First-principles data

[DD-PBE0 on HSE06 geometries] α-quartz SiO2 (P3221), Cd on Si's site, charge -1, spin 1/2, about C1 symmetry, nucleus: Cd with 4 O at 2.03 to 2.40 Å, part of the defect, 2.4 Å from the atom with the most spin (remark: the isotropic part lacks core polarization): isotropic ¹¹¹Cd hyperfine coupling a = 12.4 MHz, axial ¹¹¹Cd hyperfine coupling b (A∥ = a + 2b) = 0.83 MHz